{"compound": "gas-phase reaction IrCp(CO)2 → IrCp(CO) + CO", "method": "r2SCAN+rVV10//PBE0-D3(BJ)", "remark": "not checked against measurements; a ground state's spin is unsure", "molar reaction enthalpy at 298 K [kJ/mol]": 299.4}
{"compound": "the gas-phase reaction cyclo[C(CHCH2)CHCHCHCHCH] → cyclo[C(CCH)CHCHCHCHCH] + H2", "method": "rev-vdW-DF2//PBE0-D3(BJ)", "remark": "not checked against measurements", "molar reaction enthalpy at 298 K [kJ/mol]": 168.5}
{"compound": "gas-phase reaction TaH5 + HF → TaH4F + H2", "method": "ωB97M-V//PBE0-D3(BJ)", "enthalpy change of the reaction at 298 K [kJ/mol]": -221.3, "reaction free energy at 298 K and 1 bar [kJ/mol]": -217, "reaction free energy at 500 K and 1 bar [kJ/mol]": -214, "reaction free energy at 700 K and 1 bar [kJ/mol]": -212}
{"compound": "gas-phase reaction NiHI → Ni + HI", "method": "PBE0-D3(BJ)", "remark": "not checked against measurements; spin-orbit coupling is treated only roughly; a ground state's spin is unsure", "enthalpy change of the reaction at 298 K [kJ/mol]": 195.0, "entropy of reaction at 298 K and 1 bar [J/(mol K)]": 95}
{"compound": "gas-phase reaction HfF4 + NH3 → HfF3(NH2) + HF", "method": "r2SCAN-D4//PBE0-D3(BJ)", "remark": "not checked against measurements", "enthalpy change of the reaction at 298 K [kJ/mol]": 109.4}
{"compound": "gas-phase reaction Hf(OiPr)4 + HF → HfF(OiPr)3 + iPrOH", "method": "ωB97M-V//PBE0-D3(BJ)", "remark": "not checked against measurements", "enthalpy change of the reaction at 298 K [kJ/mol]": -46.9, "reaction free energy at 298 K and 1 bar [kJ/mol]": -53, "reaction free energy at 500 K and 1 bar [kJ/mol]": -60, "reaction free energy at 700 K and 1 bar [kJ/mol]": -67}
{"compound": "reaction of TaCl₅ with CH₃OH to form Ta(CH₃O)Cl₄ and HCl in the gas phase", "method": "PBE0-D3(BJ)//ωB97X-D3(BJ)", "remark": "the same calculation in ωB97M-V missed its lab check on transition metals' reaction enthalpies", "ΔH of reaction at 298 K [kJ/mol]": -31.3}
{"compound": "gas-phase reaction OCHNCO → HCO + NCO", "method": "RPBE//PBE0-D3(BJ)", "remark": "not checked against measurements", "molar reaction enthalpy at 298 K [kJ/mol]": 362.1}
{"compound": "the gas-phase reaction GaBr3 + H2O → GaBr2(OH) + HBr", "method": "ωB97M-V//PBE0-D3(BJ)", "remark": "not checked against measurements", "enthalpy change of the reaction at 298 K [kJ/mol]": 61.0, "reaction free energy at 298 K and 1 bar [kJ/mol]": 58, "reaction free energy at 500 K and 1 bar [kJ/mol]": 55, "reaction free energy at 700 K and 1 bar [kJ/mol]": 51}
{"compound": "the gas-phase reaction Sn(tBu)(NMe2)3 + HF → SnF(NMe2)3 + isobutane", "method": "ωB97M(2)//PBE0-D3(BJ)", "remark": "not checked against measurements", "enthalpy change of the reaction at 298 K [kJ/mol]": -92.2}
{"compound": "gas-phase reaction SiH2I2 → SiI2 + H2", "method": "RPBE//PBE0-D3(BJ)", "remark": "not checked against measurements", "molar reaction enthalpy at 298 K [kJ/mol]": 103.6}
{"compound": "gas-phase reaction Ti(NMe2)3(OiPr) → TiH(NMe2)3 + Me2CO", "method": "CCSD(T)//PBE0-D3(BJ)", "remark": "not checked against measurements", "enthalpy change of the reaction at 298 K [kJ/mol]": 218.4}
{"compound": "the gas-phase reaction CH3CH2OH + Si(NH2)4 → NH3 + Si(NH2)3(OCH2CH3)", "system": "second reactant: a molecular model of an amino group; surface modeled: silicon nitride", "method": "PBE0-D3(BJ)//ωB97X-D3(BJ)", "remark": "not checked against measurements", "ΔH of reaction at 298 K [kJ/mol]": -45.2}
{"compound": "gas-phase reaction Al(CH3)Cl2 → Al(CH3)Cl + Cl", "method": "ωB97M-V//PBE0-D3(BJ)", "remark": "not checked against measurements", "molar reaction enthalpy at 298 K [kJ/mol]": 503.8}
{"compound": "the gas-phase reaction Al(EtCp)Cl2 → Al(CH3)Cl2 + cyclo[C(CH2)CHCHCHCH]", "method": "PBE0-D3(BJ)", "remark": "not checked against measurements", "molar reaction enthalpy at 298 K [kJ/mol]": 172.3, "entropy of reaction at 298 K and 1 bar [J/(mol K)]": 183}
{"compound": "gas-phase reaction Al(CH3CH(CH2)CH3)2(CH2CHCH2) → Al(CH3CH(CH2)CH3)(CH2CHCH2) + CH3CH(CH2)CH3", "method": "RPBE//PBE0-D3(BJ)", "remark": "not checked against measurements", "molar reaction enthalpy at 298 K [kJ/mol]": 243.7}